With scalar-relativistic r2SCAN, we obtain for a neutral Cl atom interacting with a neutral Au atom in vacuum (lowest-lying state found, rV(r)/(Z_1Z_2) in atomic units) (remark: not checked against measurements) a Coulomb screening function at an internuclear distance of 0.3 Å of 0.121, a Coulomb screening function at an internuclear distance of 0.35 Å of 0.0952, a Coulomb screening function at an internuclear distance of 0.4 Å of 0.0755, a Coulomb screening function at an internuclear distance of 0.45 Å of 0.0601, a Coulomb screening function at an internuclear distance of 0.5 Å of 0.0484 and a Coulomb screening function at an internuclear distance of 0.6 Å of 0.0326.
With scalar-relativistic r2SCAN, we obtain for a neutral Rb atom interacting with a neutral Bi atom in vacuum (lowest-lying state found, rV(r)/(Z_1Z_2) in atomic units) (remark: not checked against measurements; lacks spin-orbit coupling, which matters here) a Coulomb screening function at an internuclear distance of 3 Å of -4.41e-05.
With scalar-relativistic r2SCAN, we obtain for a neutral Zr atom interacting with a neutral Tl atom in vacuum (lowest-lying state found, rV(r)/(Z_1Z_2) in atomic units) (remark: not checked against measurements; r2SCAN's free Zr atom has a configuration that isn't the lowest in CCSD(T); lacks spin-orbit coupling, which matters here) a Coulomb screening function at an internuclear distance of 1.1 Å of 0.00426, a Coulomb screening function at an internuclear distance of 1.2 Å of 0.00308, a Coulomb screening function at an internuclear distance of 1.3 Å of 0.00224, a Coulomb screening function at an internuclear distance of 1.4 Å of 0.00164, a Coulomb screening function at an internuclear distance of 1.5 Å of 0.00120 and a Coulomb screening function at an internuclear distance of 1.6 Å of 0.000871.
Calculations on an isolated pair of neutral Pd and La atoms (lowest electronic state found, the interaction energy over the bare nuclei's repulsion) with scalar-relativistic r2SCAN (remark: not checked against measurements; r2SCAN's free La atom has a configuration that isn't the lowest in CCSD(T)) yield a Coulomb screening function at an internuclear distance of 1.8 Å of 5.55e-05, a Coulomb screening function at an internuclear distance of 2 Å of -0.000138 and a Coulomb screening function at an internuclear distance of 2.2 Å of -0.000221.
With scalar-relativistic r2SCAN, we obtain for a neutral Cr atom interacting with a neutral Br atom in vacuum (lowest-lying state found, rV(r)/(Z_1Z_2) in atomic units) (remark: not checked against measurements) a Coulomb screening function at an internuclear distance of 0.25 Å of 0.183, a Coulomb screening function at an internuclear distance of 0.3 Å of 0.144, a Coulomb screening function at an internuclear distance of 0.35 Å of 0.116, a Coulomb screening function at an internuclear distance of 0.4 Å of 0.0900, a Coulomb screening function at an internuclear distance of 0.45 Å of 0.0709 and a Coulomb screening function at an internuclear distance of 0.5 Å of 0.0570.
With scalar-relativistic r2SCAN, we obtain for a neutral Si atom interacting with a neutral Ru atom in vacuum (lowest-lying state found, rV(r)/(Z_1Z_2) in atomic units) (remark: not checked against measurements) a Coulomb screening function at an internuclear distance of 1.1 Å of 0.00730, a Coulomb screening function at an internuclear distance of 1.2 Å of 0.00476, a Coulomb screening function at an internuclear distance of 1.3 Å of 0.00301, a Coulomb screening function at an internuclear distance of 1.4 Å of 0.00180, a Coulomb screening function at an internuclear distance of 1.5 Å of 0.000898 and a Coulomb screening function at an internuclear distance of 1.6 Å of 0.000233.
With scalar-relativistic r2SCAN, we obtain for a neutral Pd atom interacting with a neutral Te atom in vacuum (lowest-lying state found, rV(r)/(Z_1Z_2) in atomic units) (remark: not checked against measurements) a Coulomb screening function at an internuclear distance of 0.8 Å of 0.0154, a Coulomb screening function at an internuclear distance of 0.9 Å of 0.0109, a Coulomb screening function at an internuclear distance of 1 Å of 0.00779, a Coulomb screening function at an internuclear distance of 1.1 Å of 0.00552, a Coulomb screening function at an internuclear distance of 1.2 Å of 0.00384 and a Coulomb screening function at an internuclear distance of 1.3 Å of 0.00263.
Calculations on a neutral Ge atom interacting with a neutral Zr atom in vacuum (lowest-lying state found, rV(r)/(Z_1Z_2) in atomic units) with scalar-relativistic r2SCAN (remark: not checked against measurements; r2SCAN's free Zr atom has a configuration that isn't the lowest in CCSD(T)) yield a Coulomb screening function at an internuclear distance of 1 Å of 0.00808, a Coulomb screening function at an internuclear distance of 1.1 Å of 0.00580, a Coulomb screening function at an internuclear distance of 1.2 Å of 0.00414, a Coulomb screening function at an internuclear distance of 1.3 Å of 0.00291, a Coulomb screening function at an internuclear distance of 1.4 Å of 0.00200 and a Coulomb screening function at an internuclear distance of 1.5 Å of 0.00135.
With scalar-relativistic r2SCAN, we obtain for a neutral Be atom interacting with a neutral N atom in vacuum (lowest-lying state found, rV(r)/(Z_1Z_2) in atomic units) (remark: not checked against measurements) a Coulomb screening function at an internuclear distance of 0.05 Å of 0.737, a Coulomb screening function at an internuclear distance of 0.07 Å of 0.665, a Coulomb screening function at an internuclear distance of 0.1 Å of 0.577, a Coulomb screening function at an internuclear distance of 0.125 Å of 0.516, a Coulomb screening function at an internuclear distance of 0.15 Å of 0.462 and a Coulomb screening function at an internuclear distance of 0.2 Å of 0.368.
With scalar-relativistic r2SCAN, we obtain for a neutral H atom interacting with a neutral Pt atom in vacuum (lowest-lying state found, rV(r)/(Z_1Z_2) in atomic units) (remark: not checked against measurements; lacks spin-orbit coupling, which matters here) a Coulomb screening function at an internuclear distance of 1 Å of 0.00365, a Coulomb screening function at an internuclear distance of 1.1 Å of 0.000400, a Coulomb screening function at an internuclear distance of 1.2 Å of -0.00185 and a Coulomb screening function at an internuclear distance of 1.3 Å of -0.00337.
Calculations on an isolated pair of neutral Cr and Re atoms (lowest electronic state found, the interaction energy over the bare nuclei's repulsion) with scalar-relativistic r2SCAN (remark: not checked against measurements) yield a Coulomb screening function at an internuclear distance of 0.3 Å of 0.115, a Coulomb screening function at an internuclear distance of 0.35 Å of 0.0895, a Coulomb screening function at an internuclear distance of 0.4 Å of 0.0695, a Coulomb screening function at an internuclear distance of 0.45 Å of 0.0545, a Coulomb screening function at an internuclear distance of 0.5 Å of 0.0433 and a Coulomb screening function at an internuclear distance of 0.6 Å of 0.0282.
With scalar-relativistic r2SCAN, we obtain for an isolated pair of neutral Cr and Hf atoms (lowest electronic state found, the interaction energy over the bare nuclei's repulsion) (remark: not checked against measurements; lacks spin-orbit coupling, which matters here) a Coulomb screening function at an internuclear distance of 1.6 Å of 0.000216, a Coulomb screening function at an internuclear distance of 1.8 Å of 5.27e-06 and a Coulomb screening function at an internuclear distance of 2 Å of -6.01e-05.
With scalar-relativistic r2SCAN, we obtain for an isolated pair of neutral Kr and Ta atoms (lowest electronic state found, the interaction energy over the bare nuclei's repulsion) (remark: not checked against measurements; lacks spin-orbit coupling, which matters here) a Coulomb screening function at an internuclear distance of 1.1 Å of 0.00415, a Coulomb screening function at an internuclear distance of 1.2 Å of 0.00300, a Coulomb screening function at an internuclear distance of 1.3 Å of 0.00218, a Coulomb screening function at an internuclear distance of 1.4 Å of 0.00159, a Coulomb screening function at an internuclear distance of 1.5 Å of 0.00116 and a Coulomb screening function at an internuclear distance of 1.6 Å of 0.000838.
Calculations on an isolated pair of neutral He and Tc atoms (lowest electronic state found, the interaction energy over the bare nuclei's repulsion) with scalar-relativistic r2SCAN (remark: not checked against measurements; r2SCAN's free Tc atom has a configuration that isn't the lowest in CCSD(T)) yield a Coulomb screening function at an internuclear distance of 2 Å of 0.000899, a Coulomb screening function at an internuclear distance of 2.2 Å of 0.000592, a Coulomb screening function at an internuclear distance of 2.4 Å of 0.000400 and a Coulomb screening function at an internuclear distance of 2.6 Å of 0.000270.
Calculations on an isolated pair of neutral F and Sb atoms (lowest electronic state found, the interaction energy over the bare nuclei's repulsion) with scalar-relativistic r2SCAN (remark: not checked against measurements) yield a Coulomb screening function at an internuclear distance of 1.8 Å of -0.00111.
Calculations on a neutral Be atom interacting with a neutral Cl atom in vacuum (lowest-lying state found, rV(r)/(Z_1Z_2) in atomic units) with scalar-relativistic r2SCAN (remark: not checked against measurements) yield a Coulomb screening function at an internuclear distance of 0.7 Å of 0.0601, a Coulomb screening function at an internuclear distance of 0.8 Å of 0.0458, a Coulomb screening function at an internuclear distance of 0.9 Å of 0.0334, a Coulomb screening function at an internuclear distance of 1 Å of 0.0224, a Coulomb screening function at an internuclear distance of 1.1 Å of 0.0135 and a Coulomb screening function at an internuclear distance of 1.2 Å of 0.00662.